Calculated properties

clean Cu(111) surface, Br atom (bonded to 3 Cu of the surface) of reacted BBr3 (split into BBr2 (on Cu) and Br (on Cu)), θ = 1.14 nm⁻² by PBEsol ΔSCF on r²SCAN+rVV10 geometries (remark: not checked against measurements; other products may be lower) -> core-level Br 3d5/2 binding-energy shift (relative to Br bonded to B in gaseous BBr3, after adding the adsorbate-free surface's work function) -3.03 eV
clean Rh(111) surface, Br atom (bonded to 3 Rh of the surface; one of 3 alike) of reacted SiBr4 (split into BrSi (on Rh) and 3 × Br (on Rh)), θ = 1.01 nm⁻² by RPBE ΔSCF on r²SCAN+rVV10 geometries (remark: not checked against measurements; other products may be lower) -> core-level Br 3d5/2 binding-energy shift (relative to Br bonded to Si in gaseous SiBr4, after adding the adsorbate-free surface's work function) -2.34 eV
hydroxylated (0001) surface of α-Al₂O₃ with a bridging OH density of 15.3 nm⁻², Br atom (bonded to 3 F, and to O of the surface) of intact adsorbed BrF3, θ = 0.73 nm⁻² by r²SCAN ΔSCF on r²SCAN+rVV10 geometries (remark: not checked against measurements; less sure, as electrons probably drifted into a level that the hole pulls down) -> core-level Br 3d5/2 binding-energy shift (relative to Br bonded to 3 F in gaseous BrF3) -3.95 eV, final-state (screening) part of the Br 3d5/2 shift (relative to Br bonded to 3 F in gaseous BrF3) -2.20 eV
dried a-SiO₂ with strained, exposed Si atoms and 1.4 free OH groups per nm², Br atom (bonded to Si of the surface; accepting an H bond from O) of reacted HfBr4 (split into Br3Hf (on O and Si) and Br (on Si)), θ = 0.69 nm⁻² by HSE06 ΔSCF on r²SCAN+rVV10 geometries (remark: not checked against measurements; one small patch, and a learned potential made the glass; the surface is metastable, as it has a lower form; other products may be lower) -> core-level Br 3d5/2 binding-energy shift (relative to Br bonded to Hf in gaseous HfBr4) -0.29 eV